Simulation summary

According to HSE06, PuHBrCl (space group R3m) has a calculated 1L band gap of 3.24 eV.
According to HSE06, orthorhombic BiGaSe3 (space group Ama2) has a calculated 1L band gap of 2.20 eV.
According to HSE06, rhombohedral Ag2HgMnCl6 (space group R3) has a calculated 1L band gap of 2.70 eV.
According to HSE06, monoclinic Zn(HSeO3)2·2H2O (space group P21/c) has a calculated 1L band gap of 6.07 eV.
According to r2SCAN+rVV10, orthorhombic FeC6N2H4Br2 (space group Pmc21) has a calculated 1L band gap of 0.74 eV.
At the HSE06 level, triclinic CdC12N2H10Br2 (space group P-1) shows a calculated 1L band gap of 2.41 eV.
At the r2SCAN+rVV10 level, monoclinic PdGeBi (space group C2/m) shows a calculated 1L band gap of 0.00 eV.
According to HSE06, Ba2Bi2Se5 (space group P-3m1) has a calculated 1L band gap of 1.73 eV.
According to HSE06, InCrSe3 (space group Cmc21) has a calculated 1L band gap of 1.70 eV.
At the HSE06 level, BiAlS3 (space group Ama2) shows a calculated 1L band gap of 2.92 eV.
At the r2SCAN+rVV10 level, MgGa2H2F6 (space group P-3m1) shows a calculated 1L band gap of 7.24 eV.
At the HSE06 level, monoclinic SiSe2 (space group P21/c) shows a calculated 1L band gap of 3.30 eV.
At the HSE06 level, monoclinic C5H6O6U (space group P21/c) shows a calculated 1L band gap of 4.86 eV.
At the r2SCAN+rVV10 level, orthorhombic AlCrS3 (space group Cmc21) shows a calculated 1L band gap of 1.68 eV and a calculated monolayer minimum same-spin direct bandgap of 1.72 eV.
According to HSE06, monoclinic SiTe (space group C2) has a calculated 1L band gap of 1.14 eV.
According to r2SCAN+rVV10, trigonal Zr3TeCl7 (space group P3m1) has a calculated 1L band gap of 0.75 eV, a calculated minimum direct band gap of the monolayer of 0.79 eV and a calculated monolayer band gap with spin-orbit coupling of 0.74 eV.
At the HSE06 level, rhombohedral NpBr2F (space group R3m) shows a calculated 1L band gap of 3.44 eV.
At the HSE06 level, monoclinic Pb2SnAt6 (space group C2/m) shows a calculated 1L band gap of 2.28 eV.
At the HSE06 level, monoclinic CuSe2Br (space group P21/c) shows a calculated 1L band gap of 1.80 eV.
According to HSE06, triclinic Co2MnO6 (space group P-1) has a calculated 1L band gap of 2.75 eV.
According to HSE06, rhombohedral MnPSe3 (space group R-3) has a calculated 1L band gap of 2.49 eV.
According to r2SCAN+rVV10, MnSbSe4 (space group P2/m) has a calculated 1L band gap of 0.00 eV.
According to HSE06, rhombohedral SbSiSe3 (space group R-3) has a calculated 1L band gap of 1.70 eV.
At the HSE06 level, monoclinic KSnH (space group P21/m) shows a calculated 1L band gap of 1.12 eV.